DFT results

Compound  Symmetry  Case  Functional  Remark  Result
InN  -  nitrogen vacancies, q = +1, defect density 1×10²⁰ cm⁻³, RTA at 300 K, without phonon-carrier scattering  r²SCAN + T-matrix and Boltzmann transport  this method missed its lab check on dopants that give free carriers; the defect's scattering is probably a little low; a lower structure may have been missed; this charge state may not be the stable one  phonon frequency (below which 50% of the heat is carried) 1.4 THz; phonon mean free path (below which 50% of the heat is carried) 180 nm
Cr at the coincidence interface of Cu(111) with bcc Ta(110)  -  most stable site, one solute atom per 0.78 nm², matched at 14:10 surface cells, rotated by 10.2°, Ta strained by 3.1% and -2.7%  DFT-r2SCAN  an idealized interface, with no sites tried inside the Ta  shortest Cr-Cu distance from the solute 2.53 Å; shortest Cr-Ta distance from the solute 2.62 Å; Bader charge of the Cr solute 0.52 e; Hirshfeld magnetic moment of the Cr solute 3.20 μB; Voronoi volume of the Cr solute 13.6 Å³
amorphous In-Ga-Zn-O (In:Ga:Zn = 2:1:3)  -  Zn atom (bonded to 5 O; 2.85 Å from the defect) at an O vacancy holding two H (charge +2; as one H on metal and a hydroxyl; the missing O was bonded to 3 In and 1 Zn; nearest metals In at 2.1 Å, In at 2.1 Å, Zn at 2.5 Å, In at 2.6 Å and Zn at 3.2 Å)  HSE06 on r²SCAN geometries  such values missed their lab check; a learned potential made the glass  quadrupole coupling C_Q of ⁶⁷Zn -28.8 MHz
amorphous indium zinc oxide with an atomic In:Zn ratio of 1:1  -  O atom (bonded to 2 In and 2 Zn at 1.92 to 2.17 Å), quenched, defect-free, sample ID 6  DFT-r2SCAN  such values missed their lab check; a learned potential made the glass  quadrupole coupling C_Q of ¹⁷O 2.05 MHz; field-gradient asymmetry η 0.48
SiCl2CH3* → SiClCH3* + Cl* on the Ni/Si-terminated NiSi(010) surface (lattice parameters b < a < c)  -  -  harmonic transition-state theory on optB88-vdW//rev-vdW-DF2  the same calculation in rev-vdW-DF2 missed its lab check on barriers  log10 of the forward rate constant in s⁻¹ (200 °C) 8.8; log10 of the forward rate constant in s⁻¹ (300 °C) 9.5; log10 of the forward rate constant in s⁻¹ (400 °C) 9.9; log10 of the backward rate constant in s⁻¹ (300 °C, per site at unit coverages) 4.7
h-BN  P63/mmc, no. 194  vacancy-C pair (VN–CB), at the measured lattice, charge +1, Cs symmetry, atom: the defect's C, with 2 N as neighbours  RPBE  -  single-atom (Einstein) wavenumber (stiffest axis, with all other atoms held) 1179 cm-1
hafnon (HfSiO4)  -  Au interstitial defect (Au_i), minimum-energy geometry along the jump path  DFT-PBEsol  not checked against measurements  lowest principal value of the elastic dipole (positive if it expands the crystal) (charge +1, Fermi level at the valence band top) 12.6 eV; middle principal value of the elastic dipole (positive if it expands the crystal) (charge +1, Fermi level at the valence band top) 18.8 eV; highest principal value of the elastic dipole (positive if it expands the crystal) (charge +1, Fermi level at the valence band top) 23.2 eV
amorphous HfO2 with 6.7 F per nm²  -  surface Hf atom (bonded to 4 O and 2 F, and to Cl of the adsorbate; 3.2 Å below the adsorbate-free surface's top heavy atom) beside intact adsorbed HfCl4, coverage 0.84 per nm²  r²SCAN on r²SCAN+rVV10 geometries  one small patch, and a learned potential made the glass; the surface is metastable, as it has a lower form; a bond of the surface opens  Bader charge of Hf (ground state) 2.68 e; Bader charge of Hf (with the core hole, counting its charge) 2.83 e
bare Mo(110)  -  band of the bend of OH bonded to three Mo (the lower in wavenumber of 2 such; one mode per cell) at the reacting site after the step H2O → OH* + H* (H2O dissociates at a bond to H), 1.1 nm² cell  r²SCAN+rVV10  not checked against measurements; the product may have lower forms  infrared intensity (per cell, field normal to the surface) 0.4 km/mol
Si  -  Se-Ge pair (SeSi–GeSi), charge +1, spin 1/2, about C3v symmetry, nucleus: Si with 4 Si at 2.35 to 2.36 Å, 9.96 Å from the atom with the most spin, mean of 3 alike  DFT-HSE06  probably depends on the cell's size; the isotropic part lacks core polarization  principal ²⁹Si hyperfine value (smallest in size) -12.2 MHz; principal ²⁹Si hyperfine value (middle in size) -12.2 MHz; principal ²⁹Si hyperfine value (largest in size) -13.3 MHz
amorphous In-Ga-Zn-O (In:Ga:Zn = 1:1:2)  -  In atom (bonded to 5 O; 3.77 Å from the defect) at interstitial H (charge +1; as a hydroxyl; nearest metals In at 2.7 Å, In at 2.8 Å, Zn at 2.9 Å, Zn at 2.9 Å and Ga at 3.1 Å)  HSE06 on r²SCAN geometries  such values missed their lab check, which had only other elements; a learned potential made the glass  quadrupole coupling C_Q of ¹¹⁵In 150 MHz
α-cristobalite SiO2(101) with 4.9 Q³ silanols/nm²  -  S atom (in HNiS; bonded to H and Ni; accepting an H bond from O) of the adsorbed product of the step O-Ni(C5H5)* + H2S → O-Ni(SH)* + CpH (earlier: NiCp2 binds at O-H and loses Cp as CpH), surface concentration Γ = 0.61 nm⁻²  PBEsol ΔSCF on r²SCAN+rVV10 geometries  its lab check passed, but had no case like this; the product may have lower forms  core-level S 2p3/2 binding energy (from the vacuum level of the adsorbate-free surface, calibrated to one measured line) 168.58 eV
the reaction CH3NC(CH3)NCH2O* → CH3NC(CH3)NCH2* + O* on Cu(111)  -  -  harmonic transition-state theory on RPBE//rev-vdW-DF2  -  log10 of the forward rate constant in s⁻¹ (200 °C) 2.1; log10 of the forward rate constant in s⁻¹ (300 °C) 4.0; log10 of the forward rate constant in s⁻¹ (400 °C) 5.3; log10 of the backward rate constant in s⁻¹ (300 °C, per site at unit coverages) 10.6
Ta4N3  I4/mmm, no. 139  Sb dopant on a N site (SbN), NaCl-type lattice with ordered vacancies, most favourable of the nonequivalent sites  DFT-r2SCAN  not checked against measurements; the ideal crystal is unstable in this method  solution energy (against bulk Sb and N2) 10.06 eV
amorphous Al2O3 with an amorphous HfO2 overlayer  -  O atom (bonded to 1 Al at 1.77 Å and 2 Hf at 2.03 to 2.17 Å; 0.2 Å into the amorphous Al2O3 from the interface) in a stack  HSE06 ΔSCF  atoms' shifts narrowly missed their lab check; one small model of the interface  core-level O 1s binding-energy shift (relative to the mean line inside the amorphous Al2O3) -0.65 eV
Si vacancy near the interface of SiO2 on the (1-100) face of 4H-SiC  -  4H-SiC region, 3.7 Å from interface no. 1, 4 C in the site's first coordination shell  DFT-HSE06  one site in one model  net spin moment (charge state -1) 3 μB; shortest distance across the vacancy, C-C (charge state -1) 3.34 Å; largest Hirshfeld spin of one atom, on C (charge state -1) 0.51 μB